Simulation summary

When the (100) surface of Sr2ScRuO6 (space group C2/m) is calculated with band alignment (HSE06, as a correction to r2SCAN+rVV10) (remark: from the mean of two faces 1.8 eV apart; about 0.6 eV less on a face of like energy), the limiting barrier from InP by HSE06 is -0.18 eV.